Calculated properties

Calculations on iron carbodiimide (R-3m, #166) with WC yield a mean density of states in a window of roughly ±0.4 eV centred on E_F of 0.497 states/eV per atom and a largest local magnetic moment (spin contribution) of 3.404 μ_B.